DFT results

| formula | space group | case | theory | remark | relaxation volume for q = -1, EF at the VBM [Å3] | relaxation volume at charge -1, Fermi level at the bottom of the conduction band [Å3] | dE_f/dε_∥ ((001) biaxial strain, tension positive, charge state -1, EF = E_VBM) [meV/%] | strain derivative of the defect formation energy for uniaxial stress along [100] (tensile strain positive), charge state -1, EF at the VBM, minimum over defect orientations [meV/%] | maximum strain derivative of the defect formation energy over orientations, uniaxial tension along [100], charge state -1, Fermi level at the VBM [meV/%] |
|---|---|---|---|---|---|---|---|---|---|
| 4H-carborundum | P6₃mc, No. 186 | Co_Si defect, ground-state configuration in each charge state | HSEsol | the spin is unsure; not checked against measurements | 3.4 | 3.1 | -56 | -28 | -10 |